- hexagonal Zr5Pb3 in P6_3/mcm, No. 193, (0001) surface plane: r2SCAN meta-GGA (remark: on (0001), next to Zr) adsorption energy ΔE_ads of H2 dissociated into neighboring fragments, calculated with r2SCAN -0.55 eV
- hexagonal TlY3N2 in P6_3/mmc, No. 194, (0001) surface plane: r2SCAN meta-GGA (remark: on the Y side of (0001), next to Y) adsorption energy ΔE_ads of H2 dissociated into neighboring fragments, calculated with r2SCAN -2.43 eV
- hexagonal CaZnSi in P-6m2, No. 187, (10-11) surface plane: r2SCAN meta-GGA (remark: on the Zn side of (10−11), next to Ca, Si and Zn) adsorption energy ΔE_ads of H2 dissociated into neighboring fragments, calculated with r2SCAN -0.81 eV
- ScMgGa2 in P4/mmm, (100) surface: r2SCAN meta-GGA (remark: on the MgGa side of (100), next to Ga) adsorption energy ΔE_ads of H2 dissociated into neighboring fragments, calculated with r2SCAN -0.10 eV
- orthorhombic LiCoN in Pnma, No. 62, (100) surface plane: r2SCAN meta-GGA (remark: on (100), next to Li and N) adsorption energy ΔE_ads of H2 dissociated into neighboring fragments, calculated with r2SCAN 0.23 eV
- cubic Y3Ni6Al2 in Im-3m, No. 229, (110) surface plane: r2SCAN meta-GGA (remark: on the YNiAl side of (110), next to Ni and Y) adsorption energy ΔE_ads of H2 dissociated into neighboring fragments, calculated with r2SCAN -1.67 eV
- Li3Ga2 in R-3m, (0001) surface: r2SCAN meta-GGA (remark: on (0001), next to Ga and Li) adsorption energy ΔE_ads of H2 dissociated into neighboring fragments, calculated with r2SCAN -0.96 eV
- tetragonal PbYO in P4/nmm, No. 129, (001) surface plane: r2SCAN meta-GGA (remark: on the Y side of (001), next to Y) adsorption energy ΔE_ads of H2 dissociated into neighboring fragments, calculated with r2SCAN -1.52 eV, H2 dissociation TS energy (r2SCAN) -0.02 eV
- FeSi-type PdGa, (100) surface plane: r2SCAN meta-GGA (remark: on (100), next to Ga and Pd) adsorption energy ΔE_ads of H2 dissociated into neighboring fragments, calculated with r2SCAN 0.25 eV
- cubic IrHgIn3 in Pm-3m, No. 221, (100) surface plane: r2SCAN meta-GGA (remark: on the IrIn2 side of (100), next to Ir) adsorption energy ΔE_ads of H2 dissociated into neighboring fragments, calculated with r2SCAN -0.97 eV
- NaAuGe in Imm2, (011) surface: r2SCAN meta-GGA (remark: on the NaAu side of (011), next to Au and Na) adsorption energy ΔE_ads of H2 dissociated into neighboring fragments, calculated with r2SCAN 0.34 eV
- tetragonal CaCu9Si2 in I4_1/amd, No. 141, (210) surface plane: r2SCAN meta-GGA (remark: on (210), next to Ca and Cu) adsorption energy ΔE_ads of H2 dissociated into neighboring fragments, calculated with r2SCAN -0.87 eV
- orthorhombic La5Tl2Bi2 in Cmce, No. 64, (100) surface plane: r2SCAN meta-GGA (remark: on (100), next to La) adsorption energy ΔE_ads of H2 dissociated into neighboring fragments, calculated with r2SCAN -1.84 eV
- tetragonal Fe5SiB2 in I4/mcm, No. 140, (001) surface plane: r2SCAN meta-GGA (remark: on (001), next to Fe) adsorption energy ΔE_ads of H2 dissociated into neighboring fragments, calculated with r2SCAN -0.70 eV
- Zr4Ru2In5 in P2/m, (100) surface: r2SCAN meta-GGA (remark: on (100), next to In and Zr) adsorption energy ΔE_ads of H2 dissociated into neighboring fragments, calculated with r2SCAN -0.36 eV
- TiSnO4 in Cmmm, (100) surface: r2SCAN meta-GGA (remark: on (100), next to O and Ti) adsorption energy ΔE_ads of H2 dissociated into neighboring fragments, calculated with r2SCAN -0.53 eV
- Y11Ge10 in I4/mmm, (101) surface: r2SCAN meta-GGA (remark: on the YGe side of (101), next to Ge and Y) adsorption energy ΔE_ads of H2 dissociated into neighboring fragments, calculated with r2SCAN -1.10 eV
- GaGeSb in P-3m1, (01-11) surface: r2SCAN meta-GGA (remark: on (01−11), next to Ge and Sb) adsorption energy ΔE_ads of H2 dissociated into neighboring fragments, calculated with r2SCAN -0.84 eV
- orthorhombic Ti2Ge3 in Cmce, No. 64, (101) surface plane: r2SCAN meta-GGA (remark: on (101), next to Ge and Ti) adsorption energy ΔE_ads of H2 dissociated into neighboring fragments, calculated with r2SCAN 0.19 eV
- MnAl2 in P4/mmm, (001) surface: r2SCAN meta-GGA (remark: on (001), next to Al) adsorption energy ΔE_ads of H2 dissociated into neighboring fragments, calculated with r2SCAN -0.61 eV
- La9Al3N2 in P-3m1, (0001) surface: r2SCAN meta-GGA (remark: on (0001), next to Al and La) adsorption energy ΔE_ads of H2 dissociated into neighboring fragments, calculated with r2SCAN -1.57 eV
- cubic Ni2AlO4 in Fd-3m, No. 227, (310) surface plane: r2SCAN meta-GGA (remark: on (310), next to Al and O) adsorption energy ΔE_ads of H2 dissociated into neighboring fragments, calculated with r2SCAN -1.30 eV
- orthorhombic BaTeS3 in Pnma, No. 62, (011) surface plane: r2SCAN meta-GGA (remark: on (011), next to S and Te) adsorption energy ΔE_ads of H2 dissociated into neighboring fragments, calculated with r2SCAN 1.27 eV
- Pu2BeSi3 in Fmmm, (111) surface: r2SCAN meta-GGA (remark: on (111), next to Be, Pu and Si) adsorption energy ΔE_ads of H2 dissociated into neighboring fragments, calculated with r2SCAN -0.91 eV